First-principles data

HSE06 run on EuCu₂Ga₂ intermetallic (space group P4/nmm) finished: DOS within ~0.4 eV of EF = 0.485 states/eV per atom, spin polarization near the Fermi level = 3.57 %, maximum local spin moment = 6.964 Bohr magnetons
TM run on Mg₃Au₄Sn intermetallic (space group Im3̄m), Sb(Sn) center, substitution level 1/4 finished: DOS within ~0.4 eV of EF = 0.290 states/eV per atom
PET-OMat-S (machine-learned potential) run on TaMo2C (space group P63/mmc), (11-20) surface, 6.0 Å film finished: specific surface energy = 2.6 J m-2
PBEsol0 run on S₃Se₄Sn₄Te (space group Pm), S(Sn)⁰ center (next to 4 S and 2 Se), 24-atom host supercell finished: calculated largest energy gap near the Fermi level = 0.924 eV, calculated energy gap between occupied and unoccupied states = 0.924 eV
r2SCAN run on Mo₂CoNi₂Si₄ (molybdenum cobalt nickel silicide) (space group P3̄m1) finished: volume per atom = 14 Å³/atom
HSE06 run on Hf₂S₃Te, V(Hf)⁰ center (4-fold site) in a sheet, 36-atom host supercell finished: calculated largest energy gap near the Fermi level = 1.022 eV, calculated energy gap between occupied and unoccupied states = 1.022 eV
HISS run on AsBiK₆ (112̄0) (space group P6̄m2), 5.9 Å thin film finished: calculated band gap Eg = 0.4 eV
evGW0@r²SCAN run on S₇SeZn₈ (space group P4̄m2) finished: calculated largest energy gap near the Fermi level = 3.415 eV, calculated energy gap between occupied and unoccupied states = 3.415 eV
PBEsol run on HgSe₂Te₃Zn₄ (112̄0) (space group R3m), 6.3 Å thin film finished: electron affinity χ = 3.8 eV
PET-OMat-S (machine-learned potential) run on Mg₈LaSb₆ (magnesium lanthanum antimonide) (space group R3̄) finished: lowest optical phonon frequency at Γ (imaginary shown as negative) = 51.31 1/cm
LDA run on CaMg3O4 (space group Pmmm), neutral O vacancy (site 3 of 3), 32-atom cell, from the pure elements (remark: doubtful: it includes the strain energy of another functional's geometry) finished: formation energy = 7.1 eV
PBEsol run on C₂Ge₅Si₅ (space group P3m1), V(Si)⁰ center (next to 4 Si), supercell size: 36 atoms, reference: pure elements (remark: doubtful) finished: formation energy = 1.6 eV
r2SCAN run on LaBiO4 (space group C2/c) finished: 50th-percentile optical transition energy = 7.048 eV
MS-B86bl run on Sr₂HfZrO₆ (strontium hafnium zirconium oxide) (space group I4/m) finished: E_form = -3.3 eV per atom
HSE06 run on Zr₂Sn intermetallic, thin (100)-oriented layer, around 8 angstroms thick, outermost tin swapped out for germanium finished: DOS within ~0.2 eV of EF = 0.908 states/eV per atom
LAK run on In₂Ga₃Al₃As₈ (indium gallium aluminum arsenide) (space group R3m) (remark: doubtful: it includes the strain energy of another functional's geometry) finished: E_form = -0.5 eV per atom
PBEsol run on AuAgCu₂ intermetallic (space group Pmmm), (110) face, 6.6 Å thin film finished: specific surface energy = 1.2 J m-2
PBEsol run on Ca2AuGe2 (space group C2/m), Sr substituting for Ca (11-fold site), 1 in 12 finished: energy of substitution = 0.2 eV
HSE06 run on CrAl₈ intermetallic (space group I4/mmm), V(Al)⁰ center (next to 10 Al and 2 Cr), 27-atom host supercell (remark: doubtful) finished: spin polarization near the Fermi level = 9.44 %, net spin magnetization integrated over the cell = 10.28 Bohr magnetons
PBEsol run on La5PSb4 (space group I4/mmm) (remark: without LO-TO splitting) finished: top zone-centre optical mode = 234 1/cm
r2SCAN run on NdN (space group Fm-3m), (110) surface, 3.5 Å film finished: electron affinity χ = 1.4 eV
r²SCAN+D3(BJ)-ATM run on ZrNbGa (space group P4/nmm), (100) surface, 3.8 Å film finished: calculated band gap Eg = 0.0 eV
PBEsol run on CdIrAlSn intermetallic (space group Cmc2₁) finished: E_form = -0.3 eV per atom
LDA run on Zr₃Pt₂PdZn₃ intermetallic (space group P6̄2m), (101̄0) face, 12.4 Å thin film (remark: doubtful: it includes the strain energy of another functional's geometry) finished: specific surface energy = 2.5 J m-2